DFT results

compound	symmetry	case	theory	average volume per atom [A^3/atom]
RuCoSi4	R-3m	at 3 GPa	DFT (PBEsol)	13